{"formula": "m-HfO2", "case": "N_i-Nb_Hf associate, charge +1, spin 1/2, about C1 symmetry, nucleus: O with 2 Hf at 2.06 Å and 1 Nb at 2.10 Å, 2.6 Å from the atom with the most spin", "xc": "r²SCAN on HSE06 geometries", "remark": "this charge is never the stable one; in a test radical the isotropic part was over 25% off the all-electron value", "isotropic ¹⁷O hyperfine coupling a [MHz]": -9.08, "axial ¹⁷O hyperfine coupling b (A∥ = a + 2b) [MHz]": -5.31}
{"formula": "α-Al2O3", "case": "V_Al-C_Al associate, charge +3, spin 5/2, about C1 symmetry, nucleus: O with 4 Al at 1.87 to 1.98 Å, 9.23 Å from the atom with the most spin", "xc": "r²SCAN on HSE06 geometries", "remark": "in a test radical the isotropic part was over 25% off the all-electron value", "isotropic ¹⁷O hyperfine coupling a [MHz]": -6.46, "axial ¹⁷O hyperfine coupling b (A∥ = a + 2b) [MHz]": -5.12}